- OH-terminated α-cristobalite SiO2(101) with 4.9 OH nm⁻² as single silanols, reaction O-H* + Ti(C5Me5)(OMe)3 → O-Ti(C5Me5)(OMe)2* + MeOH (first ligand exchange), cell area 1.63 nm²: r²SCAN+rVV10 d(Ti–O) of the new bond in the product 1.86 Å